Calculated properties

α-quartz SiO2(0001) with 9.7 F per nm², etch step (*O)2SiF2 + HF(g) + H2O(g) → (*O)SiF3 + *OH + H2O(g) (HF breaking the Si-O back bond, with H2O as the proton's relay), 1.44 nm² cell
functional: transition-state theory on rev-vdW-DF2//r2SCAN+rVV10
remark: r2SCAN+rVV10 missed its lab check on barriers; a barrierless path may exist; the products lie above the transition state; the saddle may be that of another motion
log₁₀ of the surface reaction rate constant k (s⁻¹) from the adsorbed state at 25 °C: -2.1
log₁₀ of the surface reaction rate constant k (s⁻¹) from the adsorbed state at 250 °C: 3.2
log₁₀ of the surface reaction rate constant k (s⁻¹) from the adsorbed state at 600 °C: 5.9